Calculated properties

Cd1 Pb4 Te5 (space group R-3m, No. 166) was studied in PBEsol, where its hole mass (harmonic mean over directions) equals 0.182 m_e, its shear modulus (Hill average) equals 19.74 GPa, its Young's modulus (Hill average) equals 51.93 GPa, its elastic constant C11 equals 71.45 GPa and its elastic constant C12 equals 32.66 GPa.

As2 Mg3 Na1 P1 Zn1 (space group Pmm2, No. 25) was studied in LDA (remark: doubtful), where its hole mass (harmonic mean over directions) equals 0.300 m_e.

Within rev-vdW-DF2, Ga2 S1 Te1 (space group R3m, No. 160) is found to have a hole mass (harmonic mean over directions) of 0.365 m_e, a shear modulus (Hill average) of 15.90 GPa, a Young's modulus (Hill average) of 39.94 GPa, an elastic constant C11 of 76.33 GPa and an elastic constant C12 of 20.28 GPa.

Within LDA, Ga2 S1 Si1 (space group I-42d, No. 122) (remark: doubtful) is found to have a hole mass (harmonic mean over directions) of 0.243 m_e.